First-principles data

According to r2SCAN+rVV10, Na2Cu2S2Br (R-3m) has a lowest of the three principal plasma energies of 0.33 eV, a solar absorption efficiency of a flat surface of 71 %, a −ε1/ε2 at 1064 nm of 2.89, a 1064 nm reflectivity of 59 %, a visible light transmittance of a film 10 nm thick of 89 % and a difference in %R between polarizations (λ = 1064 nm) of 77 points.